Simulation summary

[r2SCAN meta-GGA] Y2Cu3Zn (R-3m): density of states within about 0.2 eV of the Fermi energy = 0.655 states/eV per atom, free-carrier plasma energy averaged over all directions = 4.592 eV, Drude ħω_p (ab-plane component) = 4.571 eV, Drude plasma energy ħω_p along the c axis = 4.633 eV, ρ_0λ averaged over transport directions = 11.36 10⁻¹⁶ Ω m², in-plane ρλ product = 11.31 10⁻¹⁶ Ω m²
[r2SCAN meta-GGA] Fe2Al (I4/mcm): density of states within about 0.2 eV of the Fermi energy = 0.404 states/eV per atom, spin polarization around the Fermi energy = -48.04 %, highest spin magnetic moment among all atomic sites = 2.703 μ_B
[r2SCAN meta-GGA] hexagonal niobium diboride, +2.4% shear strain between [11-20] and [0001]: lowest zone-center optical phonon frequency (negative if imaginary) = 415.1 cm^-1
[HSE06+BSE] zirconium tetrabromide (P2/c): binding energy of the lowest zero-momentum exciton = 1.533 eV, photon energy of the first optically allowed exciton resonance = 3.159 eV
[r2SCAN meta-GGA] Co2NiCu3Zn3Al3 (Cmm2): density of states within about 0.4 eV of the Fermi energy = 0.301 states/eV per atom, spin polarization around the Fermi energy = -1.84 %, highest Γ-point phonon frequency of the simulation cell = 348.3 cm^-1, highest spin magnetic moment among all atomic sites = 1.141 μ_B, mixing enthalpy with respect to P4mm NiCuZnAl and P4mm CoCuZnAl = -7.637 meV per atom
[PBEsol+SOC] Y2ZnIn (P4/mmm) (remark: doubtful: it includes the strain energy of another functional's geometry): heat of formation = -0.47 eV per atom
[PET-OMAD-S (machine-learned potential)] Sc3InO (Pm-3m): isotropic aggregate V_P = 5.889 km s⁻¹, transverse sound velocity v_t of the polycrystalline aggregate = 3.401 km s⁻¹, Θ_D (elastic) = 437.8 K
[optB88-vdW] HfMoS3Te (P3m1), at 4 GPa: density of states within about 0.2 eV of the Fermi energy = 0.666 states/eV per atom